crystal	symmetry	case	functional	result
Ru2Ga3	I4/mmm	+1.5% uniaxial strain along [100], other dimensions held	r²SCAN+D3(BJ)-ATM+SOC	density of states within about 0.2 eV of the Fermi energy 0.345 states/eV per atom; E_strain 3.036 meV atom⁻¹; σ (uniaxial, tension positive) 4.598 GPa
ε-Cu3Sn	Pmmn	-2.4% biaxial strain in the (010) plane	PBEsol+D3(BJ)	density of states within about 0.2 eV of the Fermi energy 0.248 states/eV per atom
ZrAuCd2	P4/mmm	on the lattice of ZrAuIn2	WC	density of states within about 0.2 eV of the Fermi energy 0.982 states/eV per atom; Fermi velocity averaged over the Fermi surface 3.952 10⁵ m/s
Hf2ZnGa3	R-3m	-	WC	density of states within about 0.2 eV of the Fermi energy 0.393 states/eV per atom
HfTi3C2N2	P4/mmm	-	LDA	density of states within about 0.2 eV of the Fermi energy 0.324 states/eV per atom
cubic rhenium trioxide	-	-	HSE06	density of states within about 0.2 eV of the Fermi energy 0.181 states/eV per atom; Fermi velocity averaged over the Fermi surface 10.53 10⁵ m/s
Zr4BN3	Pm-3m	-	PBEsol	density of states within about 0.2 eV of the Fermi energy 0.314 states/eV per atom
ScPd2AgGa2	P-3m1	-	r2SCAN	density of states within about 0.2 eV of the Fermi energy 0.404 states/eV per atom
MAX-phase Ti2CGe	-	+1.5% biaxial strain in the (10-10) plane, other dimensions held	HSE06	density of states within about 0.2 eV of the Fermi energy 0.302 states/eV per atom; E_strain 7.796 meV atom⁻¹; average in-plane stress (σ_xx + σ_yy)/2 (tensile > 0) 6.120 GPa
CaLa2AuAl3Ge2	Amm2	-	r²SCAN+SOC	density of states within about 0.2 eV of the Fermi energy 0.420 states/eV per atom
WPtNi2	I-4m2	-	PBEsol	density of states within about 0.2 eV of the Fermi energy 0.660 states/eV per atom; Fermi velocity averaged over the Fermi surface 3.128 10⁵ m/s; G_H 113.4 GPa; Young's modulus E in the Hill approximation 301.3 GPa; elastic stiffness c11 368.7 GPa; elastic stiffness c12 267.7 GPa
Ti6Ga2C	P4/mmm	-2% uniaxial strain along [001]	r2SCAN	density of states within about 0.2 eV of the Fermi energy 0.963 states/eV per atom; E_strain 2.964 meV atom⁻¹; σ (uniaxial, tension positive) -3.100 GPa
Ti4NbC4	I4/m	-	r²SCAN+SOC	density of states within about 0.2 eV of the Fermi energy 0.400 states/eV per atom
BaIn4GeSi2	P4/mmm	on the lattice of BaMg4GeSi2	optB88-vdW	density of states within about 0.2 eV of the Fermi energy 0.499 states/eV per atom
CuRhPt2Al4	P4mm	-	optB86b-vdW	density of states within about 0.2 eV of the Fermi energy 0.360 states/eV per atom
B2 NiMn	Pm-3m	+3% uniaxial strain along [001]	r²SCAN+SOC	density of states within about 0.2 eV of the Fermi energy 0.440 states/eV per atom; largest local spin magnetic moment μ_spin 3.829 Bohr magnetons; largest single-atom μ_orb (magnitude) 0.048 Bohr magnetons